Calculated properties

SrMg5P4 [P-3m1, No. 164]
functional: r²SCAN
mean force-constant self-term for Sr: 81 N/m
mean force-constant self-term for Mg: 90 N/m
mean force-constant self-term for P: 119 N/m

Bi2GeTe4 [R-3m, No. 166]
functional: r2SCAN+rVV10
mean force-constant self-term for Bi: 73 N/m
mean force-constant self-term for Ge: 36 N/m
mean force-constant self-term for Te: 68 N/m

Rb2SiF6 [Fm-3m]
functional: r²SCAN
mean force-constant self-term for Rb: 38 N/m
mean force-constant self-term for Si: 641 N/m
mean force-constant self-term for F: 173 N/m

terbium sesquioxide (Tb2O3) [Ia-3, No. 206]
functional: r²SCAN
mean force-constant self-term for Tb: 251 N/m
mean force-constant self-term for O: 166 N/m

orthorhombic Ru2Ge3
functional: r²SCAN
mean force-constant self-term for Ru: 269 N/m
mean force-constant self-term for Ge: 174 N/m

IrPTe [Pbca, No. 61]
functional: r²SCAN
mean force-constant self-term for Ir: 284 N/m
mean force-constant self-term for P: 228 N/m
mean force-constant self-term for Te: 221 N/m

Al6C3N2 [R-3m, No. 166]
functional: r²SCAN
mean force-constant self-term for Al: 280 N/m
mean force-constant self-term for C: 335 N/m
mean force-constant self-term for N: 264 N/m

2H-tungsten disulphide
functional: r2SCAN+rVV10
mean force-constant self-term for W: 448 N/m
mean force-constant self-term for S: 228 N/m

SrSc2O4 [Fd-3m]
functional: r²SCAN
mean force-constant self-term for Sr: 177 N/m
mean force-constant self-term for Sc: 226 N/m
mean force-constant self-term for O: 169 N/m

Bi2MgO4 [C2/m]
functional: r²SCAN
mean force-constant self-term for Bi: 237 N/m
mean force-constant self-term for Mg: 136 N/m
mean force-constant self-term for O: 149 N/m

TaSe2 [R-3m]
functional: r2SCAN+rVV10
mean force-constant self-term for Ta: 179 N/m
mean force-constant self-term for Se: 154 N/m

CrPSeS3 [C2/m, No. 12]
functional: r2SCAN+rVV10
mean force-constant self-term for Cr: 189 N/m
mean force-constant self-term for P: 336 N/m
mean force-constant self-term for Se: 160 N/m
mean force-constant self-term for S: 158 N/m